Simulation summary

| compound | case | theory | remark | result |
|---|---|---|---|---|
| three-step thermal ALD of NiSi with Ni(PF3)4, SiCl4 and H2 pulses, in that order, on NiSi(111) with mixed Ni–Si termination | doses: 10 Pa for 2 s then 100 Pa for 10 s then 100 Pa for 10 s, with 5 s purges | a mean-field microkinetic model on rev-vdW-DF2 (worse than guessing on published processes) | this model missed its lab check; no growth of NiSi; that may be false, as this functional puts deposition too far uphill | net Ni loading per cycle at T = 200 °C 0.00 atoms/nm²; net Si loading per cycle at T = 200 °C 0.0076 atoms/nm²; net Ni loading per cycle at T = 300 °C 0.00 atoms/nm²; net Si loading per cycle at T = 300 °C 0.00 atoms/nm² |
| thermal ALD of nickel on Ni(111) from Ni(N,N'-dimethylacetamidinate)2 with O2 then NH3 as co-reactants | doses: 10 Pa for 2 s then 100 Pa for 10 s then 100 Pa for 10 s, with 5 s purges, Me-amd: N,N'-dimethylacetamidinate | a mean-field microkinetic model on rev-vdW-DF2 (worse than guessing on published processes) | this model missed its lab check; may miss an oxide, with no Hubbard U; the model has no sink for the precursor's carbon, so any that stays limits growth; saturation is unsure, as dense layers rebuild the surface; no growth of Ni, with solid NiO favoured; that may be false, as this functional puts deposition too far uphill | net Ni loading per cycle at T = 100 °C 0.00 atoms/nm² |